amorphous SiO<sub>2</sub> bearing 2.1 trimethylsiloxy (OSiMe3) groups and 2.1 OH groups per nm², recoil ejection of Si(OH)2 from the surface, single trajectory, 17.43 eV kick to the whole Si(OH)<sub>2</sub> group along the outward normal (2 Si-O surface bonds, Si 4.83 Å below the topmost atom), 1.45 nm² cell at 0 K, fragment taken as the kicked atoms with the ligands they carried, less any lost on the way | r²SCAN molecular dynamics (remark: may be off, as the trajectory didn't conserve energy well; a learned potential made the glass) | greatest force pulling the departing fragment back: 8.50 eV/Å | rise of the departing fragment at the greatest force: 1.33 Å
Si(100)-(2×1):H surface (one H per dimer atom) after substitution of I for H at 3.4 sites/nm², recoil ejection of SiI from the surface, kick along the outward normal to the group SiI as a whole, which has 3 Si-Si bonds to the surface and whose Si lies 2.27 Å below the highest atom, 1.18 nm² cell at 0 K, one trajectory after a recoil of 31.27 eV, the departing fragment being the kicked atoms with any ligands that hung on them, less any that have broken away | r²SCAN molecular dynamics | greatest force pulling the departing fragment back: 4.56 eV/Å | rise of the departing fragment at the greatest force: 1.23 Å